Computed values

formula  symmetry  system  functional  remark  result
Al4Cu2Fe  R-3m  (0001) facet, 13.2 Å film  MS-B86bl  -  density of states within about 0.2 eV of the Fermi level 0.328 states/eV per atom; spin polarisation near the Fermi level 43.88 %; largest spin moment on one atom 1.041 μB
NiYSiN  P4/nmm  (100) facet, 9.0 Å film  mBEEF  -  density of states within about 0.2 eV of the Fermi level 0.561 states/eV per atom
InNi2Mg  P63/mmc  (10-10) facet, 7.4 Å film  r2SCAN  doubtful  density of states within about 0.2 eV of the Fermi level 0.666 states/eV per atom
Y3PtAl3Si2  P-62m  (10-10) surface, 11.8 Å film  LDA  doubtful  density of states within about 0.2 eV of the Fermi level 0.338 states/eV per atom
Ga4Co5Ge  P4/mmm  -  HSE06  -  density of states within about 0.2 eV of the Fermi level 0.295 states/eV per atom; spin polarisation near the Fermi level -12.81 %; largest spin moment on one atom 1.111 μB
PrGeSi  Imma  (110) facet, 4.3 Å film  PBEsol  doubtful  density of states within about 0.2 eV of the Fermi level 2.430 states/eV per atom; spin polarisation near the Fermi level 25.65 %; largest spin moment on one atom 2.203 μB
In2PdSr2  -  thin (001)-oriented layer, about 11 Å thick (on the ordered crystal's own axes), with Ga for the outermost In  r2SCAN  -  density of states within about 0.2 eV of the Fermi level 0.660 states/eV per atom
Bi2Ti  -  thin (101)-oriented layer, about 9 Å thick, with Pb for the outermost Bi  mBEEF  -  density of states within about 0.2 eV of the Fermi level 0.753 states/eV per atom